Calculated properties

[HSE06 hybrid DFT] Ag6Pd2Pt [C2/m], gold-on-silver substitution (Au_Ag) (next to 8 Ag, 1 Pd and 3 Pt), dopant: Au, 16.7%: N(E) within ~0.4 eV of EF = 0.223 states/eV per atom
[HSE12] CuSr [Pnma], neutral vacant strontium site (Va_Sr) (site 2 of 2), simulation box of 32 atoms: N(E) within ~0.4 eV of EF = 0.451 states/eV per atom
[DFT (PBEsol)] Au8BaZn4 [C2/m], silver-on-gold substitution (Ag_Au) (14-fold site), 1 out of 16: N(E) within ~0.4 eV of EF = 0.310 states/eV per atom
[r2SCAN+rVV10] L21 Co2FeGe, cadmium-on-germanium substitution (Cd_Ge), 1 out of 8: N(E) within ~0.4 eV of EF = 0.210 states/eV per atom, spin polarisation near the Fermi level = 51.77 %, total spin moment ms of the cell = 46 μ_B, maximum spin magnetic moment on a single atom = 3.107 μ_B
[DFT-LDA] Sr3Ta4O12 [Im-3], neutral B interstitial, 38-atom cell: N(E) within ~0.4 eV of EF = 0.152 states/eV per atom
[r2SCAN meta-GGA] CaCu2Ge [P63/mmc], neutral interstitial boron atom (B_i), simulation box of 32 atoms: N(E) within ~0.4 eV of EF = 0.319 states/eV per atom
[DFT (PBEsol)] La3RuTe2 [I4/mmm]: N(E) within ~0.4 eV of EF = 0.517 states/eV per atom
[r2SCAN meta-GGA] Ge2MgSrZn2 [P-3m1], neutral vacant germanium site (Va_Ge), simulation box of 24 atoms: N(E) within ~0.4 eV of EF = 0.220 states/eV per atom
[WC] Cr3Si-type Mo3Pt: N(E) within ~0.4 eV of EF = 0.975 states/eV per atom
[rev-vdW-DF2] Ir3Ru7 [P-6m2]: N(E) within ~0.4 eV of EF = 0.875 states/eV per atom
[HSE06 hybrid DFT] Sn2GeSi [Pm], neutral Ge-on-Si antisite (next to 1 Ge and 3 Sn), 24-atom cell: N(E) within ~0.4 eV of EF = 0.043 states/eV per atom
[r2SCAN meta-GGA] FePd5Sb [P4/mmm], Os substituting for Fe, 1 in 4: N(E) within ~0.4 eV of EF = 0.486 states/eV per atom, spin polarisation near the Fermi level = -17.97 %, maximum spin magnetic moment on a single atom = 3.573 μ_B
[HSE06 hybrid DFT] ordered Ta0.2Nb0.8 [I4/m], molybdenum-on-tantalum substitution (Mo_Ta), 1 out of 5: N(E) within ~0.4 eV of EF = 1.124 states/eV per atom
[optPBE-vdW] Au2CuPd5 [Pbam], neutral vacant palladium site (Va_Pd) (site 1 of 3), simulation box of 32 atoms: N(E) within ~0.4 eV of EF = 1.107 states/eV per atom
[HISS] PdTe2 [Pnma], selenium-on-tellurium substitution (Se_Te) (site 2 of 2), 1 out of 16: N(E) within ~0.4 eV of EF = 0.334 states/eV per atom
[GAM] Al4W [Cm], molybdenum-on-tungsten substitution (Mo_W) (10-fold site), 1 out of 6: N(E) within ~0.4 eV of EF = 0.343 states/eV per atom
[r2SCAN+SOC] NiV [Pnma], tantalum-on-vanadium substitution (Ta_V) (10-fold site), 1 out of 16: N(E) within ~0.4 eV of EF = 0.953 states/eV per atom
[HSE06 hybrid DFT] CMn6NSn2 [C2/m] (remark: doubtful: it relaxed to a cell whose proportions differ from the given one's by over 8%): N(E) within ~0.4 eV of EF = 0.217 states/eV per atom, spin polarisation near the Fermi level = 19.12 %, maximum spin magnetic moment on a single atom = 4.159 μ_B, enthalpy of mixing ΔH_mix from the Cmcm end members Mn3SnN and Mn3SnC = -2.200 meV per atom
[r2SCAN-L] LaSiZn [P63/mmc]: N(E) within ~0.4 eV of EF = 0.589 states/eV per atom
[r2SCAN meta-GGA] Sn3Ge2 [F222], Al substituting for Sn (site 2 of 3), 1 in 18: N(E) within ~0.4 eV of EF = 0.118 states/eV per atom
[AM05] Co3MnSe4 [P-43m], iron-on-manganese substitution (Fe_Mn), 1 out of 4: N(E) within ~0.4 eV of EF = 0.927 states/eV per atom, spin polarisation near the Fermi level = -6.31 %, maximum spin magnetic moment on a single atom = 1.094 μ_B
[BEEF-vdW] FeIrTi2 [Fm-3m], neutral vacant iridium site (Va_Ir), simulation box of 32 atoms: N(E) within ~0.4 eV of EF = 0.708 states/eV per atom, spin polarisation near the Fermi level = 38.45 %, total spin moment ms of the cell = 4.261 μ_B, maximum spin magnetic moment on a single atom = 1.454 μ_B
[r2SCAN+rVV10] SSe7Sn3Ta [Pm]: N(E) within ~0.4 eV of EF = 0.185 states/eV per atom
[r2SCAN meta-GGA] N3NbTa2 [P63/mmc], titanium-on-tantalum substitution (Ti_Ta), 1 out of 16: N(E) within ~0.4 eV of EF = 0.278 states/eV per atom